crystal	case	functional	remark	activation barrier from the separately adsorbed reactants [eV]
reaction between surface-bound RhCl(CO)2 and Al that leaves Rh(CO)2 and AlCl adsorbed on a RhAl(110) surface terminated by both aluminum and rhodium	-	RPBE//rev-vdW-DF2	close to its periodic image, so may depend on the cell's size	0.23
H transfer from NH3* to hfac* to form Hhfac* and NH2* on the Ru(0001) surface	Hhfac: hexafluoroacetylacetone (enol), hfac: hexafluoroacetylacetonate	rev-vdW-DF2	this method missed its lab check; a lower minimum lies just before the saddle	0.85
MoO2Br2* + Si* → MoO2Br* + SiBr* on Mo(110) predosed to 10.7 Si per nm²	supercell area of 1.12 nm²	optB88-vdW//rev-vdW-DF2	the same calculation in rev-vdW-DF2 missed its lab check on clean surfaces' barriers; an adsorbed state may be short-lived; the surface itself rearranges; only an estimate, as no saddle converged	0.36
reaction IrCp(CO)2* + O* → Ir(CO)2* + cyclo[CH(O)CHCHCHCH]* on Ir(211)	-	rev-vdW-DF2	this method missed its lab check; a pose with a barely broken bond is lower; a much lower path may exist; only an estimate, as no saddle converged	2.47
elementary step CH3CHCH2* + O* → CH2CHCH2* + OH* on Cu(111)	-	rev-vdW-DF2	this method missed its lab check; a lower minimum lies just before the saddle	0.42
elementary reaction Rh(acac)3(ads) + O(ads) → Rh(CH3C(O)CHC(CH2)O)(acac)2(ads) + OH(ads) on the Rh(211) surface	acac: acetylacetonate	RPBE//rev-vdW-DF2	-	2.37
reaction MoO2Cl2* + Si* → MoO2Cl* + SiCl* on Si-terminated Mo5Si3(110)	-	RPBE//rev-vdW-DF2	a lower minimum lies just before the saddle	0.12
Ti(CH3)I3* + H* → TiI3* + CH4* on γ-TiAl(110) (Al termination)	-	rev-vdW-DF2	this method missed its lab check	1.52